Calculated properties

PBEsol predicts that Ca2Au2Al (C2/c) has a mean atomic volume of 22.8 A^3/atom.

SCAN gives a (110)-oriented surface of BeCdSe₂ (I4̄2d, #122) (d_slab = 8.0 Å) a VBM depth below vacuum of 6.18 eV.

PBEsol predicts that a (110)-oriented surface of IrNi₃ (P4/mmm, #123) (d_slab = 9.2 Å) has a net magnetic moment μ of 0.39 μB/atom.

LDA gives a neutral P-on-As antisite (PAs) (site 2 of 2) in Ga₃PAs₂ (C222₁, #20) (24-site supercell) a computed widest DOS gap near the Fermi level E_F of 0.776 eV and a computed E_gap (HOMO-LUMO) of 0.776 eV.

optB88-vdW gives a (001)-oriented surface of nickel metasilicate (C2/c, #15) (d_slab = 7.3 Å) a largest local spin magnetic moment μ_spin of 1.637 μB.

PET-OMAD-S (machine-learned potential) gives TaVMo (Imma) a Hill-averaged shear modulus G_H of 64.24 GPa, an E_Hill of 174.8 GPa, a highest Γ-point phonon frequency of the simulation cell of 402.1 cm-1, a formation energy referenced to the Fd3̄m phases of TaV₂ and TaMo₂ of -60.64 meV per atom, a Hill-averaged Poisson ratio of 0.361 and an isotropic aggregate V_P of 5.032 km/s.

r2SCAN predicts that SrAu₂SnSeS₃ (P1, #1) has an E_form of -0.81 eV per atom.

rigid-ion Morse (force field) gives Sn₃SiO₈ (Immm, #71) a S-wave velocity of the polycrystalline material of 4.227 km/s and a Debye temperature from elastic constants of 629.7 K.

PBEsol gives a neutral vacancy on the Ti sublattice (VTi) (8-fold site) in Ti₃Bi (C2, #5) (32-atom supercell, Ti-rich conditions) a formation energy E_f of 1.04 eV.

r2SCAN predicts that a (112̄0) thin film of NbInS₂ (thickness ≈ 8 Å) has an electron work function of 4.07 eV.

HSE06 predicts that a neutral vacancy on the Pd sublattice (VPd) (11-fold site) in NbPd₅Zn (P4/mmm, #123) (28-atom supercell, referenced to the pure elements) (remark: doubtful: it includes the strain energy of another functional's geometry) has a formation energy E_f of 2.08 eV.

PBEsol gives Y₂CoZn (P4/mmm, #123) (remark: without LO-TO splitting) a maximum zone-center phonon frequency (no LO-TO splitting) of 186 cm-1.

r2SCAN predicts that Cd substituting for Zn in Zr5ZnSb3 (P63/mcm) (1 in 4) has a substitution energy of 0.93 eV.

HSE06 predicts that the (100) surface of NbGeAs (P4/nmm) (10.7 Å film) has an electron work function of 4.43 eV.

HSE06 gives a (110)-oriented surface of Ca₂Hf₃O₈ (C2/m, #12) (d_slab = 10.9 Å) a computed VBM–CBM gap of 5.21 eV.

BEEF-vdW gives Ca₂MgPt₄Al₃ (P4̄m2, #115) a D(E) averaged from about 0.4 eV below to about 0.4 eV above E_F of 0.434 states/eV per atom.

HSE06 gives a neutral C interstitial in RuCu4Al10 (I4/mmm) (30-atom cell, from the pure elements) (remark: doubtful: it includes the strain energy of another functional's geometry) a formation energy E_f of 1.16 eV.

BEEF-vdW gives MoAl₄ (Cm, #8) a D(E) averaged from about 0.4 eV below to about 0.4 eV above E_F of 0.369 states/eV per atom.

rMS-RPBEl predicts that the (110) surface of MnFe2CoPt2 (P4mm) (7.4 Å film) (remark: doubtful: it includes the strain energy of another functional's geometry) has a surface energy σ of 2.11 J m⁻².

LDA predicts that a (100)-oriented surface of LaCo₂Ga₅ (Immm, #71) (d_slab = 6.0 Å) has an electron work function of 4.33 eV.

PBEsol gives a (110)-oriented surface of YRhSb (F4̄3m, #216) (d_slab = 6.9 Å) a computed VBM–CBM gap of 0.00 eV.

OFR2 gives a neutral Zr-on-Ag antisite (ZrAg) in Zr₄Ag (I4/mmm, #139) (25-site supercell) a D(E) averaged from about 0.4 eV below to about 0.4 eV above E_F of 1.227 states/eV per atom.

Experimentally, GeSb4Te7 (amorphous) has an optical gap of 0.5 eV (film, optical transmission). HSE06 predicts that Pt substituting for Ge in hexagonal GeSb4Te7 (P-3m1) (1 in 4) has a computed widest DOS gap near the Fermi level E_F of 0.207 eV and a computed E_gap (HOMO-LUMO) of 0.000 eV.

SOGGA11 gives a substitutional W impurity at the Sc site (WSc) in ScRhPt₂ (P4/mmm, #123) (site fraction 1/8) a D(E) averaged from about 0.4 eV below to about 0.4 eV above E_F of 0.751 states/eV per atom.

MS-PBEl predicts that a neutral vacancy on the Ni sublattice (VNi) in TiFeNiAl (F4̄3m, #216) (32-site supercell) has a D(E) averaged from about 0.4 eV below to about 0.4 eV above E_F of 0.439 states/eV per atom, a spin polarisation near the Fermi level of 42.74 % and a M_tot per cell of 4.003 μB.

PBEsol gives a (110)-oriented surface of NiAu₃ (P4/mmm, #123) (d_slab = 6.1 Å) (remark: doubtful) a D(E) averaged from about 0.2 eV below to about 0.2 eV above E_F of 1.121 states/eV per atom.

LDA gives a (112̄0)-oriented surface of FePd₃ (R3̄m, #166) (d_slab = 4.1 Å) an electron work function of 4.78 eV.

r2SCAN predicts that a (100)-oriented surface of LaPtGe₃ (P2/m, #10) (d_slab = 17.0 Å) has an average nearest-neighbor distance of 2.591 Å, a slab thickness between the outermost nuclei of 17.49 Å and a minimum interatomic distance of 2.368 Å.

HSE06 predicts that a (112̄0)-oriented surface of aluminium diboride (P6/mmm, #191) (d_slab = 4.5 Å) (remark: doubtful: it includes the strain energy of another functional's geometry) has a surface energy σ of 2.47 J m⁻².

PBEsol predicts that SnZrO₃ (P4mm, #99) has a relative permittivity ε_r (electronic contribution, averaged over directions) of 6.525 and a long-wavelength refractive index n_∞ averaged over polarisation directions of 2.554.

SCAN+rVV10 gives a neutral B interstitial (Bᵢ) in NaSr₄B₃N₆ (Im3̄m, #229) (28-atom supercell, referenced to the pure elements) (remark: doubtful: it includes the strain energy of another functional's geometry) a formation energy E_f of 3.49 eV.

PBEsol gives TaWC₂ (P6̄m2, #187) a D(E) averaged from about 0.2 eV below to about 0.2 eV above E_F of 0.424 states/eV per atom.